First-principles data

otherwise hydrogen-covered germanium (110) surface, reaction Si(SiH3)4(g) → Si(SiH3)3* + SiH3* (dissociative adsorption) at two bonded surface atoms (bare Ge and bare Ge), periodic surface cell, 1.36 nm² / transition-state theory on HSE06-D3(BJ)//r2SCAN+rVV10 (remark: r2SCAN+rVV10 missed its lab check on barriers) / log10(k/s⁻¹) from the adsorbed state at 300 °C 4.3 / log10(k/s⁻¹) from the adsorbed state at 400 °C 5.5 / log10(k/s⁻¹) from the adsorbed state at 500 °C 6.4
OH-terminated α-cristobalite SiO2(101) with 4.9 OH nm⁻² as single silanols, reaction O-AlMe(OiPr)* + N2O → O-Al(OMe)(OiPr)* + N2 (oxidant's insertion; following O-H* + AlMe2(OiPr) → O-AlMe(OiPr)* + CH4; the grafted Al is bonded to one O and one OH of the surface), slab area 1.63 nm² per cell / transition-state theory on r2SCAN+rVV10 (remark: not checked against measurements) / log10(k/s⁻¹) from the adsorbed state at 300 °C -2.7 / log10(k/s⁻¹) from the adsorbed state at 400 °C -0.5